Calculated properties

| compound | space group | system | theory | remark | change in unrelaxed cleavage energy per Al atom with respect to the pristine crystal [eV] | critical cleavage stress σc for rigid separation [GPa] | peak traction change Δσ_max/σ_max,0 relative to the pure crystal [%] |
|---|---|---|---|---|---|---|---|
| Cu | Fm-3m | cleavage through a sheet of Al on Cu sites in the (111) plane, 2.01 Al per nm² or 1 per 9 primitive cells of the plane, neutral cell, cut between atomic planes 2.06 Å apart | DFT (r2SCAN) | not checked against measurements | -0.17 | 22.0 | -0.8 |